Computed values

Calculations on the (100) surface plane of tetragonal MgTl$_2$SiTe$_4$ in I$\bar{4}$2m (16.7 Å thick film) with hybrid DFT (HSE06) yield a surface energy σ of 0.13 J/m^2.